Simulation summary

| formula | system | functional | remark | Si-N bond length (min) [Å] | longest Si-N bond distance [Å] | length of the Si-Ru bond to the adsorbed species [Å] |
|---|---|---|---|---|---|---|
| beta-Si₃N₄ (0001) (clean surface) | surface Si atom (bonded to 3 N, and to Ru of the adsorbate; 0.2 Å below the adsorbate-free surface's top heavy atom) beside intact adsorbed Ru(EtCp)2, coverage 0.67 per nm² | r²SCAN+rVV10 | the surface is metastable, as it has a lower form; partly dissociated, with a bond stretched by over 18% | 1.73 | 1.85 | 2.36 |